Simulation summary

C₁₂H₂₂N₂O₃S [Pc]; r2SCAN+rVV10; energy of formation -0.30 eV/atom
RbPrSe₄ [P4/nbm]; r2SCAN+rVV10; nearest neighbours (Se–Se) 2.40 Å; nearest neighbours (Pr–Se) 3.08 Å; nearest neighbours (Rb–Se) 3.53 Å